compound	space group	system	theory	surface energy per unit area [J/m²]
yttrium metaborate (010)	Ibam	top layer B, then O	DFT (r2SCAN)	0.63
AlB2-type zirconium diboride (10-10)	-	top layer a half-occupied layer of Zr, then B	DFT (r2SCAN)	3.81